Simulation summary

| formula | space group | system | theory | remark | result |
|---|---|---|---|---|---|
| PtNi$_6$ | C2/m, monoclinic | AFM, alternating (010) planes | DFT-PBEsol | - | largest spin moment on one atom 0.000 μB; energy relative to the ferromagnetic start 44.50 meV per Ni atom |
| Ba$_2$Zr$_2$N$_3$F$_3$ | P-4m2, tetragonal | - | DFT-PBE | - | hole mass (harmonic mean over directions) 1.115 m_e |
| cubic BaTiO$_3$ | Pm-3m, cubic | sheared by +2.25% between the [001] and [110] axes | DFT-PBE | - | mean distance to the nearest neighbour 2.170 Å; shortest distance from Ti to its first shell of neighbours 2.008 Å; longest distance from Ti to its first shell of neighbours 2.008 Å |
| AlB2-type HfB2 | P6/mmm | +1.5% uniaxial strain along [0001] | DFT-PBEsol | - | lowest optical phonon at the zone centre (negative if imaginary) 440.9 cm⁻¹ |
| Mn$_3$Co | P4/mmm, tetragonal | - | DFT-PBE | doubtful | density 7.951 g/cm³; mean distance to the nearest neighbour 2.476 Å; lattice constant a 4.049 Å; lattice constant c 2.849 Å; mean distance from the Mn site to its 8 nearest neighbours 2.476 Å |
| karrooite (MgTi$_2$O$_5$) | Cmcm, orthorhombic | - | DFT-PBEsol | doubtful | mean electron mass 1.77 electron masses |
| Na2Ag2SeTe | P4mm | - | PBE+D3 | doubtful: the gap is so narrow that the bands may be inverted | hole mass (harmonic mean over directions) 0.144 m_e |
| SrHgPI | Pmm2 | - | PBE+D3(BJ) | - | lowest optical phonon at the zone centre (negative if imaginary) 41.99 cm⁻¹ |
| LaCu$_2$Si | R-3m, rhombohedral | - | DFT (LDA) | - | density of states within about 0.2 eV of the Fermi level 0.583 states/eV per atom; mean Fermi velocity 4.684 10⁵ m/s |
| In$_3$GaP$_4$ | Cm, monoclinic | (100) in-plane biaxial strain of +1% | DFT-PBE | - | longest distance from In to its first shell of neighbours 2.619 Å; strain normal to the (100) plane -0.464 % |
| ScFe$_{12}$B$_6$ | R-3m, rhombohedral | - | DFT-PBE | - | volume 10.1 Å³ per atom |
| Ge$_3$Si$_5$ | Amm2, orthorhombic | - | PBE0 | - | computed smallest direct gap 1.891 eV |